First-principles data

- Y8C3N (space group R-3m, No. 166): r2SCAN+SOC (remark: doubtful: it includes the strain energy of another functional's geometry) formation energy -0.68 eV per atom
- Ba4CaTe5 (space group R-3m, No. 166): PET-OMat-S (machine-learned potential) formation energy -1.75 eV per atom
- MoFe2Pt3 (space group P4/mmm): r2SCAN-L (remark: doubtful: it includes the strain energy of another functional's geometry) formation energy -0.23 eV per atom
- Co3Ag2 (space group P3m1, No. 156): BLYP (remark: doubtful: it includes the strain energy of another functional's geometry) formation energy 0.29 eV per atom
- MgLaPt4Al2 (space group R-3m, No. 166): PET-OMAD-S (machine-learned potential) formation energy -0.97 eV per atom
- TaMoReSe6 (space group Cm, No. 8): rVV10 formation energy -0.56 eV per atom
- magnesium orthosilicate (Mg2SiO4) (space group Fddd, No. 70): HSE formation energy -2.84 eV per atom [observed: Mg2SiO4 (forsterite, Pnma): formation enthalpy = -2174.4 kJ/mol (298 K, assessed for consistency with phase equilibria)]
- Cd3Al2GaBi3Te3 (space group Cm): DFT-LDA formation energy -0.18 eV per atom
- InAl3P2Sb2 (space group Cmm2, No. 35): r²SCAN formation energy -0.38 eV per atom
- Nb4VGa3 (space group I4/mcm): BEEF-vdW (remark: doubtful: it includes the strain energy of another functional's geometry) formation energy -0.31 eV per atom
- Hf2NbZr3GeSi2 (space group Amm2): r2SCAN+rVV10 (remark: doubtful: it includes the strain energy of another functional's geometry) formation energy -0.66 eV per atom
- TaW6 (space group R-3, No. 148): r2SCAN+rVV10 (remark: doubtful: it includes the strain energy of another functional's geometry) formation energy -0.05 eV per atom
- Ca3Ga2Ge2 (space group Immm, No. 71): HSE (remark: doubtful: it includes the strain energy of another functional's geometry) formation energy -0.63 eV per atom
- LaFe (space group R-3m, No. 166): WC (remark: doubtful: it includes the strain energy of another functional's geometry) formation energy 0.11 eV per atom
- BaAuIn2Ge (space group I4mm): optB88-vdW (remark: doubtful: it includes the strain energy of another functional's geometry) formation energy -0.52 eV per atom
- HfIrRhSn (space group I-4m2, No. 119): r²SCAN formation energy -0.77 eV per atom
- BaSr2LaIn4 (space group I4/mmm): WC (remark: doubtful: it includes the strain energy of another functional's geometry) formation energy -0.52 eV per atom
- Sc2Pt3Sn (space group P-3m1, No. 164): SevenNet-l3i5 (machine-learned potential) formation energy -1.05 eV per atom
- Bi2S2Se (space group R-3m): MACE-MPA-0+D3(BJ) (machine-learned potential) formation energy -0.46 eV per atom
- Ca3Mg6Sb2PAs3 (space group P31m, No. 157): PET-OMAD-S+D3(BJ) (machine-learned potential) formation energy -0.88 eV per atom
- V3WAl2C2 (space group P3m1, No. 156): r2SCAN+SOC (remark: doubtful: it includes the strain energy of another functional's geometry) formation energy -0.48 eV per atom
- ScAuAgGa (space group F-43m, No. 216): HSE (remark: doubtful: it includes the strain energy of another functional's geometry) formation energy -0.51 eV per atom
- TaIrAl (space group P-62m): HSE (remark: doubtful: it includes the strain energy of another functional's geometry) formation energy -0.81 eV per atom
- Zr5Te3S (space group Cm, No. 8): PET-OMat-S (machine-learned potential) formation energy -0.96 eV per atom